{"formula": "O14Sc7Y3", "sg": "Cm", "case": "(102) facet", "xc": "r2SCAN", "surface formation energy [J/m2]": 1.35}
{"formula": "AsBi3O6", "sg": "P-1", "xc": "HSE06+D3", "average volume per atom [Å^3/atom]": 16.8}